First-principles data

amorphous InGaZnO4 of low density (5.53 g/cm³), Zn atom (bonded to 4 O; 3.24 Å from the defect) at interstitial H (charge +1; as a hydroxyl; nearest metals Zn at 2.5 Å, In at 2.6 Å, Zn at 2.6 Å, Ga at 2.7 Å and Zn at 2.9 Å) by r²SCAN (remark: not checked against measurements; a learned potential made the glass; the structure isn't a minimum in HSE06; includes a lasting rearrangement of the glass; without the cell's charged background, about 0.2 eV higher per unit of positive charge; with the core hole its sign may differ) => initial-state Zn 1s core-level shift (CLS) from the mean Zn binding energy in the defect-free film -0.55 eV, initial-state ΔBE(Zn 1s) vs. the same atom without the defect -0.04 eV